Computed values

bare CoSi2(111), ending in a Si-Co-Si trilayer versus amorphous HfO2 with 6.7 OH per nm², initial uptake of MoO2Cl2 with no inhibitor, precursor partial pressure 10 Pa / transition-state theory on r²SCAN+rVV10 (no better than guessing on published processes) (remark: this method missed its lab check on sticking probabilities; first steps on ideal surfaces, not a film's selectivity; one patch of a glass that a learned potential made; this approach missed its lab check on selectivity; uptake on CoSi2(111) may be too high) / log10(rate on CoSi2(111) / rate on HfO2) at 250 °C 0.0 / log10(rate on CoSi2(111) / rate on HfO2) at 400 °C 0.0 / log10(rate on CoSi2(111) / rate on HfO2) at 550 °C 0.0